Calculated properties

Hf<sub>2</sub>S<sub>4</sub>Se<sub>6</sub>Sn<sub>3</sub> (space group P3m1, trigonal), +0.75% biaxial strain in the (0001) plane
functional: r²SCAN+rVV10
mean electron effective mass: 0.55 electron masses

CuCdAlSe3 (space group Cm), on the lattice of CuCdAlS3
functional: r²SCAN
calculated smallest direct gap: 1.274 eV

Co<sub>5</sub>Fe (space group Cmmm, orthorhombic)
functional: OFR2
remark: doubtful: it includes the strain energy of another functional's geometry
formation energy: 0.0 eV per atom

Al<sub>8</sub>Cu (space group I4/mmm, tetragonal), -1% biaxial strain in the (001) plane
functional: MACE-MPA-0 (machine-learned potential)
energy relative to the unstrained cell: 1.154 meV/atom
mean in-plane stress, positive in tension: -1.182 GPa